Simulation summary

Crystal & Symmetry & System & Theory & Result & measured \\
\hline
eta2-AlCu & - & - & DFT (PBEsol) & lattice parameter along the a axis 11.96 angstrom; unit-cell parameter b 4.054 angstrom; cell length c 6.829 angstrom & - \\
Ni$_3$Pb$_2$S$_2$ & R-3m & point defect $\mathrm{As_{Pb}}$ (8-fold site), substituted fraction x = 1/8 & r2SCAN meta-GGA & lattice parameter along the a axis 5.584 angstrom; cell length c 13.55 angstrom; average bond length at the dopant site (8 nearest neighbors) 2.722 angstrom; volume change per atom -1.880 % & - \\
ordered Ta$_{0.25}$Nb$_{0.75}$N & P-6m2 & point defect $\mathrm{C_{N}}$ (next to 6 Nb), substituted fraction x = 1/16 & DFT (PBEsol) & lattice parameter along the a axis 2.937 angstrom; cell length c 11.43 angstrom; average bond length at the dopant site (6 nearest neighbors) 2.214 angstrom; volume change per atom 0.253 % & - \\
Co2GeSi & P21 & - & DFT (PBE) & lattice parameter along the a axis 4.535 angstrom; unit-cell parameter b 4.537 angstrom; cell length c 4.551 angstrom; ρ 7.752 g/cm³; mean nearest-neighbour distance 2.345 angstrom; interaxial angle β in the conventional cell 90.61 deg & - \\
Ti$_6$AgAu & Fm-3m & - & DFT (PBE) & lattice parameter along the a axis 8.169 angstrom & - \\
In$_2$Ga$_2$PAs$_3$ & Pmm2 & - & DFT (PBE) & lattice parameter along the a axis 4.162 angstrom; unit-cell parameter b 4.182 angstrom; cell length c 11.87 angstrom & - \\
Rh & Fm-3m & - & r2SCAN meta-GGA & lattice parameter along the a axis 3.804 angstrom; ρ 12.41 g/cm³; mean nearest-neighbour distance 2.690 angstrom; minimum interatomic distance 2.690 angstrom & a = 3.8 Å (fcc), density 12.41 g/cm³ (wrought metal) \\
BaCa5 & C2/m & - & DFT (PBE) & lattice parameter along the a axis 6.892 angstrom; unit-cell parameter b 12.07 angstrom; cell length c 6.880 angstrom; ρ 2.064 g/cm³; mean nearest-neighbour distance 3.941 angstrom; interaxial angle β in the conventional cell 108.3 deg & - \\
CuSn$_3$O$_4$ & P4mm & - & rev-vdW-DF2 & lattice parameter along the a axis 3.847 angstrom; cell length c 9.012 angstrom & - \\
Ru2Cl3Br3 & Amm2 & - & rVV10 & lattice parameter along the a axis 5.810 angstrom; unit-cell parameter b 10.82 angstrom; cell length c 6.263 angstrom & - \\
HfTi$_5$N$_6$ & C2/m & - & DFT (PBE) & lattice parameter along the a axis 13.30 angstrom; unit-cell parameter b 3.047 angstrom; cell length c 6.089 angstrom; ρ 6.940 g/cm³; mean nearest-neighbour distance 2.107 angstrom; interaxial angle β in the conventional cell 103.3 deg & - \\
orthorhombic GeS & Pnma & point defect $\mathrm{Br_{S}}$, doped with 25% bromine and biaxially strained by +1.2% in the (100) plane & rev-vdW-DF2 & lattice parameter along the a axis 10.90 angstrom; unit-cell parameter b 3.732 angstrom; cell length c 4.334 angstrom; average bond length at the dopant site (3 nearest neighbors) 2.861 angstrom; volume change per atom 3.235 % & - \\
ordered Sc$_{0.75}$In$_{0.25}$N & I4/mmm & point defect $\mathrm{Pb_{In}}$, substituted fraction x = 1/4 & DFT (PBEsol) & lattice parameter along the a axis 4.528 angstrom; cell length c 9.129 angstrom; average bond length at the dopant site (6 nearest neighbors) 2.350 angstrom; volume change per atom 1.546 % & - \\
Hf$_3$Ti$_2$Ga$_3$ & P6$_3$/mcm & - & DFT (PBEsol) & lattice parameter along the a axis 7.784 angstrom; cell length c 5.388 angstrom & - \\
Pt$_3$Pd$_2$ & C2/m & - & DFT (PBEsol) & lattice parameter along the a axis 8.674 angstrom; unit-cell parameter b 3.897 angstrom; cell length c 6.148 angstrom & - \\
PtSSe & P3m1 & Sn substituting for Pt, 1 in 9 & rev-vdW-DF2 & lattice parameter along the a axis 3.677 angstrom; cell length c 5.251 angstrom; average bond length at the dopant site (6 nearest neighbors) 2.622 angstrom; volume change per atom 6.544 % & - \\
SnPbGe2 & Pmm2 & - & DFT (PBEsol) & lattice parameter along the a axis 4.287 angstrom; unit-cell parameter b 4.414 angstrom; cell length c 6.353 angstrom & - \\
ordered AlP$_{0.5}$As$_{0.5}$ & P3m1 & point defect $\mathrm{N_{P}}$ (site 1 of 3), substituted fraction x = 1/12 & DFT (PBEsol) & lattice parameter along the a axis 3.907 angstrom; cell length c 19.12 angstrom; average bond length at the dopant site (4 nearest neighbors) 2.042 angstrom; volume change per atom -2.574 % & - \\
ordered In$_{0.625}$Ga$_{0.375}$N & P-4 & point defect $\mathrm{Sn_{Ga}}$ (site 2 of 2), substituted fraction x = 1/6 & DFT (PBE) & lattice parameter along the a axis 4.902 angstrom; cell length c 9.710 angstrom; average bond length at the dopant site (4 nearest neighbors) 2.107 angstrom; volume change per atom 2.472 % & - \\
ordered Zr$_{0.75}$Ti$_{0.25}$Si & Pm & point defect $\mathrm{Al_{Si}}$ (site 2 of 4), substituted fraction x = 1/16 & r2SCAN meta-GGA & lattice parameter along the a axis 5.267 angstrom; unit-cell parameter b 3.761 angstrom; cell length c 6.913 angstrom; average bond length at the dopant site (9 nearest neighbors) 2.727 angstrom; volume change per atom 0.742 % & - \\
R8 Ge & - & - & DFT (PBEsol) & lattice parameter along the a axis 9.847 angstrom; cell length c 5.859 angstrom & - \\
ordered InP$_{0.75}$As$_{0.25}$ & Pm & - & DFT (PBE) & lattice parameter along the a axis 6.964 angstrom; unit-cell parameter b 4.241 angstrom; cell length c 7.350 angstrom & - \\
ordered W$_{0.4}$Mo$_{0.6}$ & Fmmm & - & DFT (PBEsol) & lattice parameter along the a axis 3.140 angstrom; unit-cell parameter b 4.442 angstrom; cell length c 22.24 angstrom; ρ 14.04 g/cm³; mean nearest-neighbour distance 2.715 angstrom; minimum interatomic distance 2.713 angstrom & - \\
ordered Hf$_{0.5}$Zr$_{0.5}$C & R-3m & point defect $\mathrm{F_{C}}$, 7.14% F substitution & DFT (PBE) & lattice parameter along the a axis 3.317 angstrom; cell length c 16.27 angstrom; average bond length at the dopant site (6 nearest neighbors) 2.482 angstrom; volume change per atom 0.878 % & - \\
ordered In$_{0.75}$Ga$_{0.25}$Se & P3m1 & point defect $\mathrm{Pb_{In}}$ (site 1 of 3), 16.7% Pb substitution & PBE+D3(BJ) & lattice parameter along the a axis 3.963 angstrom; cell length c 16.46 angstrom; average bond length at the dopant site (4 nearest neighbors) 2.952 angstrom; volume change per atom -0.922 % & - \\
Sc$_2$AlN$_3$ & Immm & point defect $\mathrm{Ca_{Sc}}$, substituted fraction x = 1/10 & DFT (PBEsol) & lattice parameter along the a axis 3.076 angstrom; unit-cell parameter b 4.460 angstrom; cell length c 9.197 angstrom; average bond length at the dopant site (6 nearest neighbors) 2.314 angstrom; volume change per atom 1.849 % & - \\
Ta$_3$Al$_5$ & P4/mmm & point defect $\mathrm{Ge_{Al}}$ (next to 6 Al and 6 Ta), substituted fraction x = 1/20 & DFT (PBE) & lattice parameter along the a axis 3.976 angstrom; cell length c 8.313 angstrom; average bond length at the dopant site (12 nearest neighbors) 2.864 angstrom; volume change per atom -0.015 % & - \\
SnGeSi3 & Cm & - & DFT (PBEsol) & lattice parameter along the a axis 13.33 angstrom; unit-cell parameter b 4.024 angstrom; cell length c 9.865 angstrom & - \\
ordered SnS$_{0.75}$Se$_{1.25}$ & P1 & point defect $\mathrm{In_{Sn}}$ (site 3 of 4), substituted fraction x = 1/8 & r2SCAN+D3(BJ) & lattice parameter along the a axis 3.744 angstrom; unit-cell parameter b 6.508 angstrom; cell length c 12.87 angstrom; average bond length at the dopant site (6 nearest neighbors) 2.690 angstrom; volume change per atom -0.247 % & - \\
L12 PtAu$_3$ & - & point defect $\mathrm{Ni_{Pt}}$, substituted fraction x = 1/8 & DFT (PBEsol) & lattice parameter along the a axis 4.027 angstrom; average bond length at the dopant site (12 nearest neighbors) 2.812 angstrom; volume change per atom -0.726 % & - \\
ordered MgSe$_{0.25}$Te$_{0.75}$ & P-4m2 & point defect $\mathrm{P_{Se}}$, substituted fraction x = 1/4 & r2SCAN meta-GGA & lattice parameter along the a axis 4.518 angstrom; cell length c 12.37 angstrom; average bond length at the dopant site (4 nearest neighbors) 2.577 angstrom; volume change per atom -0.306 % & - \\
Na$_3$BiO$_4$ & Cmmm & point defect $\mathrm{N_{O}}$ (6-fold site), -0.8% biaxial strain in the (001) plane (indexed on the ordered cell), 6.25% N doping & DFT (PBEsol) & lattice parameter along the a axis 6.659 angstrom; unit-cell parameter b 9.331 angstrom; cell length c 3.328 angstrom; average bond length at the dopant site (6 nearest neighbors) 2.384 angstrom; volume change per atom 0.234 % & - \\